DFT results

CdZn3S3Se (R3m) by PBEsol => bulk modulus 70 GPa
Hf$_{4}$GaGeC$_{2}$ (P$\bar{6}$m2) by r²SCAN => volume 16.0 Å³ per atom